According to r2SCAN+rVV10, C20H22F4O6S2 in #5 has a nearest neighbours (C–H) of 1.08 Å, a nearest neighbours (C–C) of 1.39 Å, a nearest neighbours (C–F) of 1.40 Å, a nearest neighbours (O–S) of 1.43 Å and a nearest neighbours (C–O) of 1.45 Å.
At the r2SCAN+rVV10 level, C17H23Cl2N3O2Zn in #1 shows a gap slope with pressure of -82.1 meV/GPa, a computed gap slope with log volume of 0.87 eV, a computed least direct gap slope with log volume of 0.37 eV and a hydrostatic bulk modulus of 10.6 GPa.
According to r2SCAN meta-GGA, HoPt in #62 (remark: metallic, and in good metals electrons carry most of the heat) has an electronic thermal conductivity by Wiedemann Franz at 300 K of 36 W/(m K), a bulk over shear modulus of 3.16, a longitudinal sound speed of 3.44 km/s, a transverse sound speed of 1.62 km/s, a mean sound speed of 1.83 km/s, a Debye temperature of 196 K and a minimum lattice thermal conductivity of 0.48 W/(m K).
At the r2SCAN+rVV10 level, CaYCuTeSe2 in #63 shows an electron effective mass of 0.70 m_e.
At the r2SCAN meta-GGA level, Y3MnInS7 in #173 shows a bulk modulus of 56 GPa.
According to r2SCAN meta-GGA, BaLa2Ag2In2 in #166 has a colour CIELAB (L*) of 78, a colour CIELAB (a*) of -1, a colour CIELAB (b*) of 3 and a colour CIELAB (C*) of 3.
According to r2SCAN+rVV10, NaAsTe2 in #5 has a formation energy of -0.42 eV/atom.
According to r2SCAN+rVV10, Ba4HgI5 in #71 has a sizes of spin moments (with spin-orbit coupling, Hg) of 0.41 μB.
According to r2SCAN meta-GGA, Ba2PtAu2 in #12 has an elastic constant (C44) of 18.8 GPa, an elastic constant (C55) of 19.1 GPa, an elastic constant (C66) of 16.9 GPa, an elastic constant (C15) of -6.8 GPa, an elastic constant (C25) of -6.9 GPa and an elastic constant (C35) of -6.3 GPa.
At the r2SCAN meta-GGA level, La6CuAl in #139 shows a permittivity at 633 nm (ε1) of -8.7 and a permittivity at 633 nm (ε2) of 22.
At the r2SCAN meta-GGA level, CsNa3Pa4O12 in #204 shows a mean Bader basin volume (Cs) of 25.7 Å³, a mean Bader basin volume (Na) of 9.2 Å³, a mean Bader basin volume (Pa) of 15.8 Å³ and a mean Bader basin volume (O) of 15.8 Å³.
At the r2SCAN+rVV10 level, Ag2PoSe3 in #15 shows an interband ε2 (0.5 eV) of 28, an interband ε2 (0.75 eV) of 41, an interband ε2 (1 eV) of 46, an interband ε2 (1.25 eV) of 41, an interband ε2 (1.5 eV) of 36 and an interband ε2 (2 eV) of 32.
At the r2SCAN+U level, MnScPaO6 in P312 shows a sizes of spin moments (with spin-orbit coupling, Mn) of 2.62 μB.
At the r2SCAN+rVV10 level, Ba3Pd2Sb3 in Cmcm shows a mean Bader basin volume (Ba) of 28.9 Å³, a mean Bader basin volume (Pd) of 25.1 Å³ and a mean Bader basin volume (Sb) of 35.5 Å³.
At the r2SCAN shifted to the HSE06 gap level, K2CdZrO4 in #10 shows an onset of direct absorption at 1 per μm of 4.64 eV, a computed onset above band gap of 0.68 eV, an onset of direct absorption at 10 per μm of 5.34 eV, a direct absorption at 589 nm of 0.00 per μm and an efficiency of an ideal solar cell 0.5 μm thick by direct absorption of 0.0 %.
According to r2SCAN+rVV10, CsAc2AgS4 in #63 has a nearest neighbours (Ag–S) of 2.57 Å, a nearest neighbours (Ac–S) of 2.95 Å and a nearest neighbours (Cs–S) of 3.46 Å.